First-principles data

1. CdAs4 (P21/c), Pb substituting for As (4-fold site), 1 in 24: r2SCAN+SOC (remark: doubtful: it includes the strain energy of another functional's geometry) energy of substitution 0.67 eV
2. Sc2GaAl2N5 (R-3m), In-for-Ga substitution, substitution level 1/4: PET-OMAD-S (machine-learned potential) energy of substitution 1.47 eV
3. MgZn6S7 (R3m), Cl-for-S substitution (site 7 of 7), substitution level 1/21: PET-OMat-S+D3(BJ) (machine-learned potential) energy of substitution 0.43 eV
4. rock-salt CdS (Fm-3m), Sc substituting for Cd, 1 in 16: LDA (remark: doubtful: it includes the strain energy of another functional's geometry) energy of substitution -3.32 eV
5. HfSe3, I-for-Se substitution (3-fold site) in a sheet, substitution level 1/48: PET-OMAD-S (machine-learned potential) energy of substitution 0.13 eV
6. Ta4N5 (I4/m), Pb-for-Ta substitution, substitution level 1/16: HSE06 (remark: doubtful: it includes the strain energy of another functional's geometry) energy of substitution 7.85 eV
7. MnSn2 (I4/mcm), Ta-for-Mn substitution, substitution level 1/8: HSE06 (remark: doubtful: it includes the strain energy of another functional's geometry) energy of substitution 0.17 eV
8. Sb2Se2Te (R3m), Br substituting for Te, 1 in 7: MACE-MPA-0+D3(BJ) (machine-learned potential) energy of substitution -0.69 eV
9. orthorhombic CaZrO3 (Pnma), Si substituting for O (3-fold site), 1 in 24: PBEsol energy of substitution 10.70 eV
10. In8PAs7 (Cm), Pb-for-In substitution (site 5 of 8), substitution level 1/16: r2SCAN+rVV10 energy of substitution 1.39 eV
11. Sc6SbAs3S2 (P-1), Ga-for-Sc substitution (next to 3 As, 2 S and 1 Sb), substitution level 1/18: PBEsol energy of substitution 3.02 eV
12. Sc3C2 (P-3m1), S-for-C substitution, substitution level 1/14: r2SCAN energy of substitution -3.16 eV